First-principles data

GeHfNi2 (space group Cmcm, #63), (112) face, NM calculation by DFT-r2SCAN -> WF 4.53 eV
Be4Nb (space group I4/mmm, #139), (102) face by DFT-r2SCAN -> WF 4.78 eV
B2 ruthenium monosilicide, (210) face by DFT-PBEsol -> WF 4.75 eV
Re2Al (space group I4/mmm), (105) surface by DFT-r2SCAN -> WF 4.57 eV
ZrPtSi (space group Pnma), (101) surface by DFT-r2SCAN -> WF 3.68 eV
Ti3MoRe2 (space group Cmmm), (041) surface by DFT-r2SCAN -> WF 3.96 eV
ScAg2Cd (space group Fm-3m), (211) surface by DFT-r2SCAN -> WF 3.75 eV
B2 CuSc (space group Pm-3m, #221), (110) face by r2SCAN+rVV10 -> WF 3.70 eV
CsMo3S3 (space group P63/m, #176), (10-10) face by DFT-r2SCAN -> WF 2.76 eV
Sb3Se4 (space group C2/m, #12), (001) face by r2SCAN+D4 -> WF 4.64 eV
HfZr (space group P-6m2, #187), (11-22) face by DFT (LDA) -> WF 3.88 eV
FeRu2Si (space group Fm-3m, #225), (211) face by DFT-r2SCAN -> WF 4.42 eV
LaPd2Al3 (space group P6/mmm), (20-21) surface by DFT-r2SCAN -> WF 3.72 eV
InN3Ti4 (space group P63/mmc, #194), (10-10) face by DFT-r2SCAN -> WF 3.37 eV
Bi2LiNa (space group P4/mmm, #123), (111) face by DFT-r2SCAN -> WF 3.65 eV
AlHfNTi2 (space group Cmcm, #63), (011) face by DFT-r2SCAN -> WF 3.75 eV